We ran r2SCAN+U on GdCu3Mn4O12 (Im-3) and found that its average volume per atom is 9.6 Å³/atom.

When Ti₂TaNb₈ (C2/m) is calculated with r2SCAN, the 400–700 nm absorption cross section per volume of a sphere in water in the small-particle limit is 15 μm²/μm³ and the 700–1350 nm absorption cross section per volume of a sphere in water in the small-particle limit is 3.5 μm²/μm³.